Formula & System & Theory & Remark & Result \\
\hline
amorphous In-Ga-Zn-O (In:Ga:Zn = 3:1:2) & O atom (bonded to 1 In, 1 Ga and 2 Zn; 2.72 Å from the defect) at an O vacancy holding one H (charge -1; as H on metal; the missing O was bonded to 1 In and 3 Zn; nearest metals Zn at 1.7 Å, Zn at 1.9 Å, In at 2.0 Å, Zn at 2.1 Å and Zn at 3.3 Å) & DFT (r2SCAN) & such values missed their lab check; a learned potential made the glass; it may ionize in a larger cell; metals trap two of the electrons, and in HSE06 such forms are almost never as stable as charge +1 & quadrupole coupling C_Q of ¹⁷O 2.33 MHz; field-gradient asymmetry η 0.27 \\
a-In-Ga-O (cation ratio In:Ga = 2:1) & O atom (bonded to 3 In and 1 Ga at 2.00 to 2.24 Å) (the lower in coupling of 2 such), quenched, defect-free, sample ID 3 & r2SCAN with semicore states & such values missed their lab check; a learned potential made the glass & quadrupole coupling C_Q of ¹⁷O -1.87 MHz \\
a-Ga-Zn-O (cation ratio Ga:Zn = 2:1) & O atom (bonded to 2 Ga and 1 Zn; 4.00 Å from the defect) at an O vacancy with one H 2.8 Å away (charge -1; as H on metal; the missing O was bonded to 2 Ga and 1 Zn; the metals nearest to the vacant site are Ga at 1.5 Å, Ga at 1.5 Å, Zn at 2.6 Å, Ga at 3.5 Å and Zn at 3.5 Å) & HSE06 on r2SCAN geometries & such values missed their lab check; a learned potential made the glass; metals trap two of the electrons & quadrupole coupling C_Q of ¹⁷O 6.16 MHz \\
amorphous In-Ga-Zn-O (In:Ga:Zn = 1:3:6) & O atom (bonded to 2 In and 1 Zn; 1.66 Å from the defect) at interstitial H (charge +1; as a hydroxyl; nearest metals Zn at 2.3 Å, Zn at 2.4 Å, Zn at 2.8 Å, Zn at 2.9 Å and In at 2.9 Å) & DFT (r2SCAN) & such values missed their lab check; a learned potential made the glass & quadrupole coupling C_Q of ¹⁷O 2.94 MHz; field-gradient asymmetry η 0.12 \\
a-In-Zn-O (cation ratio In:Zn = 1:1) & O atom (bonded to 3 In and 1 Zn at 2.07 to 2.30 Å), quenched, defect-free, sample ID 5 & LAK on r2SCAN geometries & such values missed their lab check; a learned potential made the glass & quadrupole coupling C_Q of ¹⁷O 3.36 MHz \\
a-In-Zn-O (cation ratio In:Zn = 1:2) & O atom (bonded to 2 In and 1 Zn at 1.95 to 2.10 Å), quenched, defect-free, sample ID 7 & LAK on r2SCAN geometries & such values missed their lab check; a learned potential made the glass & quadrupole coupling C_Q of ¹⁷O 4.48 MHz \\
a-In-Ga-O (cation ratio In:Ga = 1:2) & O atom (bonded to 1 In and 2 Ga; 2.71 Å from the defect) at an O vacancy holding one H (charge +1; as H on metal; the missing O was bonded to 3 Ga; nearest metals Ga at 1.6 Å, Ga at 2.8 Å, Ga at 2.9 Å, In at 3.1 Å and Ga at 3.5 Å) & HSE06 on r2SCAN geometries & such values missed their lab check; a learned potential made the glass & quadrupole coupling C_Q of ¹⁷O 4.62 MHz \\
amorphous In-Ga-Zn oxide (In:Ga:Zn = 3:2:1) & O atom (bonded to 3 In and 1 Ga; 2.84 Å from the defect) at an O vacancy holding two H (charge 0; as two H on metals; the missing O was bonded to 3 In and 1 Ga; nearest metals In at 2.1 Å, Ga at 2.2 Å, In at 2.4 Å, In at 2.4 Å and Ga at 3.7 Å) & LAK on r2SCAN geometries & such values missed their lab check; a learned potential made the glass; the sign means little, as η is near 1 & quadrupole coupling C_Q of ¹⁷O 1.80 MHz \\
a-InGaZnO₄ obtained at a quenching rate of 3 K ps⁻¹ & O atom (bonded to 1 Ga and 2 Zn; 3.06 Å from the defect) at interstitial H (charge -1; as a hydroxyl; nearest metals Ga at 2.4 Å, Ga at 2.4 Å, Zn at 2.6 Å, Ga at 3.2 Å and Ga at 3.3 Å) & HSE06 on r2SCAN geometries & such values missed their lab check; a learned potential made the glass; it may ionize in a larger cell; metals trap two of the electrons, and in HSE06 such forms are almost never as stable as charge +1 & quadrupole coupling C_Q of ¹⁷O -6.12 MHz \\
amorphous In-Ga-Zn oxide (In:Ga:Zn = 2:1:3) & O atom (of a hydroxyl; neighbours Zn at 2.05 Å (which has 4 O), In at 2.20 Å (6 O), In at 2.50 Å (6 O); H at 0.970 Å; 0.97 Å from the defect) at interstitial H (charge +1; as a hydroxyl; nearest metals Zn at 2.4 Å, In at 2.5 Å, Zn at 2.7 Å, In at 2.7 Å and Ga at 3.0 Å) & LAK on r2SCAN geometries & such values missed their lab check; a learned potential made the glass; includes a lasting rearrangement of the glass & quadrupole coupling C_Q of ¹⁷O -6.51 MHz; field-gradient asymmetry η 0.19 \\
amorphous In-Ga-Zn-O (In:Ga:Zn = 1:2:1) & O atom (bonded to 1 In and 2 Ga; 3.18 Å from the defect) at an O vacancy with one H 2.4 Å away (charge -1; as H on metal; the missing O was bonded to 3 Ga; the metals nearest to the vacant site are Ga at 1.4 Å, Zn at 2.0 Å, Ga at 2.3 Å, Zn at 3.0 Å and Ga at 3.2 Å) & HSE06 on r2SCAN geometries & such values missed their lab check; a learned potential made the glass; metals trap two of the electrons, and in HSE06 such forms are almost never as stable as charge +1 & quadrupole coupling C_Q of ¹⁷O 3.66 MHz \\
amorphous In-Ga-Zn oxide (In:Ga:Zn = 1:4:1) & O atom (of a hydroxyl; neighbours Zn at 2.01 Å (which has 4 O), In at 2.27 Å (5 O), In at 2.62 Å (7 O); H at 0.970 Å; 0.97 Å from the defect) at interstitial H (charge +1; as a hydroxyl; nearest metals Zn at 2.4 Å, In at 2.7 Å, In at 2.8 Å, Zn at 2.9 Å and Ga at 3.2 Å) & DFT (r2SCAN) & such values missed their lab check; a learned potential made the glass & quadrupole coupling C_Q of ¹⁷O -6.09 MHz; field-gradient asymmetry η 0.13 \\
am-In₂O₃ & O atom (bonded to 4 In; 3.16 Å from the defect) at an O vacancy holding one H (charge +1; as H on metal; the missing O was bonded to 4 In; nearest metals In at 1.9 Å, In at 2.2 Å, In at 2.2 Å, In at 2.7 Å and In at 3.4 Å) & HSE06 on r2SCAN geometries & such values missed their lab check; a learned potential made the glass & quadrupole coupling C_Q of ¹⁷O 2.42 MHz \\
a-Ga-Zn-O (cation ratio Ga:Zn = 1:1) & O atom (bonded to 2 Ga and 2 Zn; 2.67 Å from the defect) at interstitial H (charge -1; as H on metal; nearest metals Ga at 1.6 Å, Zn at 2.1 Å, Ga at 2.9 Å, Zn at 3.0 Å and Zn at 3.3 Å) & LAK on r2SCAN geometries & such values missed their lab check; a learned potential made the glass; usually not the lowest form at this charge; the sign means little, as η is near 1 & quadrupole coupling C_Q of ¹⁷O -2.98 MHz \\
am-Ga₂O₃ & O atom (bonded to 3 Ga; 3.81 Å from the defect) at interstitial H (charge -1; as H on metal; nearest metals Ga at 1.5 Å, Ga at 2.5 Å, Ga at 2.8 Å, Ga at 3.0 Å and Ga at 3.2 Å) & HSE06 on r2SCAN geometries & such values missed their lab check; a learned potential made the glass; usually not the lowest form at this charge; includes a lasting rearrangement of the glass & quadrupole coupling C_Q of ¹⁷O 4.83 MHz \\
amorphous Ga-Zn oxide (Ga:Zn = 1:2) & O atom (bonded to 2 Ga and 1 Zn; to 2 Ga and 2 Zn without the defect; 2.12 Å from the defect) at interstitial H (charge -1; as a hydroxyl; nearest metals Ga at 2.5 Å, Zn at 2.6 Å, Ga at 2.7 Å, Zn at 2.7 Å and Zn at 2.7 Å) & LAK on r2SCAN geometries & such values missed their lab check; a learned potential made the glass; metals trap two of the electrons, and in HSE06 such forms are almost never as stable as charge +1 & quadrupole coupling C_Q of ¹⁷O 4.07 MHz \\
a-Ga-Zn-O (cation ratio Ga:Zn = 1:5) & O atom (bonded to 3 Ga at 1.87 to 1.92 Å), quenched, defect-free, sample ID 7 & LAK on r2SCAN geometries & such values missed their lab check; a learned potential made the glass & quadrupole coupling C_Q of ¹⁷O 4.17 MHz \\
a-In-Zn-O (cation ratio In:Zn = 1:3) & O atom (bonded to 1 In and 3 Zn; 2.75 Å from the defect) at an O vacancy (charge +2; the missing O was bonded to 2 In and 2 Zn; nearest metals Zn at 2.1 Å, Zn at 2.5 Å, In at 2.5 Å, Zn at 2.9 Å and In at 2.9 Å) & HSE06 on r2SCAN geometries & such values missed their lab check; a learned potential made the glass; includes a lasting rearrangement of the glass & quadrupole coupling C_Q of ¹⁷O -2.46 MHz \\
amorphous In-Zn oxide (In:Zn = 5:1) & O atom (bonded to 2 In and 1 Zn; 1.75 Å from the defect) at interstitial H (charge +1; as a hydroxyl; nearest metals Zn at 2.4 Å, In at 2.6 Å, Zn at 2.7 Å, In at 2.7 Å and In at 2.8 Å) & LAK on r2SCAN geometries & such values missed their lab check; a learned potential made the glass & quadrupole coupling C_Q of ¹⁷O -3.30 MHz \\
amorphous In-Ga-Zn-O (In:Ga:Zn = 10:1:1) & O atom (bonded to 3 In and 1 Ga; 3.84 Å from the defect) at an O vacancy (charge 0; the missing O was bonded to 2 Ga and 1 Zn; nearest metals Ga at 1.5 Å, Ga at 1.7 Å, Zn at 2.1 Å, Ga at 3.2 Å and In at 3.5 Å) & HSE06 on r2SCAN geometries & such values missed their lab check; a learned potential made the glass; it may ionize in a larger cell; the sign means little, as η is near 1 & quadrupole coupling C_Q of ¹⁷O -2.57 MHz \\
amorphous In-Ga-Zn oxide (In:Ga:Zn = 2:3:1) & O atom (bonded to 2 In, 1 Ga and 1 Zn; 3.52 Å from the defect) at interstitial H (charge -1; as a hydroxyl; nearest metals Ga at 2.4 Å, Ga at 2.5 Å, In at 2.6 Å, Ga at 2.8 Å and In at 3.2 Å) & DFT (r2SCAN) & such values missed their lab check; a learned potential made the glass; the structure isn't a minimum in HSE06; metals trap two of the electrons, and in HSE06 such forms are almost never as stable as charge +1 & quadrupole coupling C_Q of ¹⁷O 2.15 MHz; field-gradient asymmetry η 0.82 \\
a-In-Ga-O (cation ratio In:Ga = 3:1) & O atom (bonded to 3 In; 2.82 Å from the defect) at interstitial H (charge -1; as a hydroxyl; nearest metals In at 2.5 Å, In at 2.5 Å, In at 2.6 Å, In at 2.8 Å and In at 3.2 Å) & LAK on r2SCAN geometries & such values missed their lab check; a learned potential made the glass; metals trap two of the electrons, and in HSE06 such forms are almost never as stable as charge +1; includes a lasting rearrangement of the glass & quadrupole coupling C_Q of ¹⁷O 3.94 MHz \\
amorphous In-Ga-Zn-O (In:Ga:Zn = 5:1:6) & O atom (bonded to 4 Zn; 2.90 Å from the defect) at an O vacancy with one H 3.7 Å away (charge -1; as H on metal; the missing O was bonded to 2 In and 2 Zn; the metals nearest to the vacant site are Zn at 1.8 Å, In at 2.0 Å, Zn at 2.3 Å, In at 2.7 Å and In at 3.4 Å) & HSE06 on r2SCAN geometries & such values missed their lab check; a learned potential made the glass; it may ionize in a larger cell; metals trap two of the electrons, and in HSE06 such forms are almost never as stable as charge +1; the sign means little, as η is near 1 & quadrupole coupling C_Q of ¹⁷O 2.52 MHz \\
a-In-Zn-O (cation ratio In:Zn = 2:1) & O atom (neighbours In at 2.11 Å (which has 4 O), In at 2.18 Å (6 O), In at 2.19 Å (5 O), In at 2.23 Å (5 O); 2.67 Å from the defect) at an O vacancy holding one H (charge -1; as H on metal; the missing O was bonded to 3 In; nearest metals In at 1.7 Å, In at 1.9 Å, In at 2.2 Å, In at 3.3 Å and In at 3.7 Å) & HSE06 on r2SCAN geometries & such values missed their lab check; a learned potential made the glass; it may ionize in a larger cell; metals trap two of the electrons, and in HSE06 such forms are almost never as stable as charge +1 & quadrupole coupling C_Q of ¹⁷O 2.02 MHz; field-gradient asymmetry η 0.48 \\